amorphous In-Ga-Zn oxide (In:Ga:Zn = 5:1:6), O atom (bonded to 3 In; to 4 In without the defect; 2.38 Å from the defect) at an O vacancy holding one H (charge -1; as H on metal; the missing O was bonded to 4 In; nearest metals In at 1.5 Å, In at 2.1 Å, In at 2.2 Å, In at 2.5 Å and Zn at 3.7 Å) / DFT (r2SCAN) (remark: not checked against measurements; a learned potential made the glass; it may ionize in a larger cell; metals trap two of the electrons, and in HSE06 such forms are almost never as stable as charge +1; without the cell's charged background, about 0.2 eV higher per unit of positive charge; with the core hole its sign may differ) / initial-state chemical shift of the O 1s binding energy from its mean in the defect-free film: 0.35 eV / initial-state contribution to the O 1s binding energy shift, referenced to the same atom with no defect present: 0.32 eV
InGaZnO4 with an amorphous structure, O atom (bonded to 3 In and 1 Zn; 3.49 Å from the defect) at an O vacancy holding one H (charge -1; as H on metal; the missing O was bonded to 1 In and 2 Ga; nearest metals Ga at 1.7 Å, Ga at 1.8 Å, In at 2.4 Å, Zn at 2.8 Å and Zn at 3.2 Å) / DFT (r2SCAN) (remark: not checked against measurements; a learned potential made the glass; metals trap two of the electrons, and in HSE06 such forms are almost never as stable as charge +1; without the cell's charged background, about 0.2 eV higher per unit of positive charge; with the core hole its sign may differ) / initial-state chemical shift of the O 1s binding energy from its mean in the defect-free film: 0.08 eV / initial-state contribution to the O 1s binding energy shift, referenced to the same atom with no defect present: -0.03 eV